Computed values

Compound, Case, Theory, Remark, ¹⁷O quadrupole coupling constant (C_Q) [MHz]
a-InGaZnO4 (cooling rate 270 K/ps), "O atom (bonded to 2 In and 1 Ga; 2.42 Å from the defect) at interstitial H (charge -1; as H on metal; nearest metals In at 1.9 Å, In at 1.9 Å, Zn at 2.9 Å, Ga at 3.1 Å and Zn at 3.7 Å)", LAK on r2SCAN geometries, such values missed their lab check; a learned potential made the glass; usually not the lowest form at this charge, 4.29